r2SCAN gives monoclinic La2PdCu6Al3 (P2/m, No. 10) a field gradient Vzz (La) of 4.48 ×10²¹ V/m², a field gradient's asymmetry (La) of 0.11, a quadrupole coupling size (La) of 22.3 MHz, a highest NQR line (La) of 4.77 MHz, a field gradient Vzz (Pd) of 8.42 ×10²¹ V/m² and a field gradient's asymmetry (Pd) of 0.79.